Simulation summary

Within PBEsol, a (111)-oriented La6NiSn2 surface (No. 225) (11.7 Å film) is found to have an electron work function of 2.86 eV.
Cd_Bi in Sc4C2Bi (No. 166) (1 in 4) was studied in HSE06, where its substitutional energy equals 0.65 eV.
Zn_Cu in chalcopyrite CuGaTe2 (under +2% of biaxial strain in the (001) plane, 1 in 8) was studied in PBEsol, where its substitutional energy equals 0.24 eV.
Within BLYP, a neutral Ga-on-In antisite in a sheet of InGa3Se3S (32-atom cell) is found to have an ionization energy of 5.58 eV.